Within r2SCAN+rVV10, sphalerite ZnTe is found to have a net moment of 0.00 μB/atom.